r2SCAN+rVV10 with HSE06 band edges predicts that Fdd2 PdF4(100) on P63/mmc WSe2(0001), fit 2 has a valence-band edge of PdF4 above that of WSe2 of -1.91 eV and a conduction-band edge of PdF4 above that of WSe2 of -0.368 eV.

r2SCAN+rVV10 predicts that the Pm-3m K3OI (110)/P63/mmc MoTe2 (0001) interface has an ideal work of separation of 0.311 J m⁻², a shortest nearest-neighbor distance across the interface of 3.39 angstrom and an interface dipole (ID) of -2.47 eV.